DFT results

We ran LAK on Co5Ta3 (Cmmm) and found that its electronic density of states near the Fermi level (within about 0.2 eV) is 0.800 states/eV per atom.